First-principles data

According to r²SCAN+rVV10//rev-vdW-DF2, the reaction RhCp(CO)2* → RhCp(CO)* + CO* on Rh(211) precovered with 7.3 CO per nm² (1.78 nm² cell) (remark: the same calculation in rev-vdW-DF2 missed its lab check on clean surfaces' barriers; the slab's lower magnetic state isn't used) has a forward barrier E<sub>a</sub>,fwd, referenced to the adsorbed reactant of 0.16 eV, an apparent activation barrier, referenced to the gas-phase reactant of -3.95 eV and a ΔΔE_TS (covered − clean, each vs. gas phase) of 1.24 eV.
At the optB88-vdW//rev-vdW-DF2 level, the reaction CH3OH* → CH3* + OH* on Ru(0001) precovered with 5.9 O per nm² (1.02 nm² cell) (remark: the same calculation in rev-vdW-DF2 missed its lab check on clean surfaces' barriers) shows a forward barrier E<sub>a</sub>,fwd, referenced to the adsorbed reactant of 1.93 eV, an E<sub>a</sub> of the reverse step, with the products adsorbed apart as the reference of 1.74 eV, an apparent activation barrier, referenced to the gas-phase reactant of 0.85 eV and a ΔΔE_TS (covered − clean, each vs. gas phase) of -0.04 eV.
At the r²SCAN+rVV10//rev-vdW-DF2 level, the reaction Al(CH3)2Cl* → Al(CH3)2* + Cl* on Al-terminated θ-CuAl2(001) precovered with 2.2 Me-amd per nm² (1.83 nm² cell, Me-amd: N,N'-dimethylacetamidinate) (remark: the same calculation in rev-vdW-DF2 missed its lab check on clean surfaces' barriers; the layer rearranges into a lower form than its reference; the layer has a lower arrangement that the search missed; counts from the reactant's rearranged layer; the top may be too high, as its layer is in a higher form than the reactant's) shows a forward barrier E<sub>a</sub>,fwd, referenced to the adsorbed reactant of 0.40 eV.
At the r²SCAN+rVV10//rev-vdW-DF2 level, N<sub>2</sub>O* → N<sub>2</sub>* + O* on acac-precovered Ir(111) (3.1 acac/nm²) (1.61 nm² cell, acac: acetylacetonate) (remark: the same calculation in rev-vdW-DF2 missed its lab check on clean surfaces' barriers; an adsorbed state may be short-lived; the layer has a lower arrangement that the search missed; the search may have missed a lower arrangement of the layer) shows a forward barrier E<sub>a</sub>,fwd, referenced to the adsorbed reactant of 0.04 eV.
According to r²SCAN+rVV10//rev-vdW-DF2, the reaction Mo(N(CH3)2)4* → Mo(CH3NCH2)(N(CH3)2)3* + H* on Mo(321) precovered with 10.8 H per nm² (1.67 nm² cell) (remark: the same calculation in rev-vdW-DF2 missed its lab check on clean surfaces' barriers; the barrier may be too low, as DFT didn't follow the whole path) has a forward barrier E<sub>a</sub>,fwd, referenced to the adsorbed reactant of 0.51 eV, an apparent activation barrier, referenced to the gas-phase reactant of -2.80 eV and a ΔΔE_TS (covered − clean, each vs. gas phase) of 1.46 eV.